First-principles data

monoclinic Al2Zn3Se6 in C2 by HSE06 => computed E_gap 2.88 eV
rhombohedral BiMg2N in R-3m by r2SCAN => computed E_gap 0.00 eV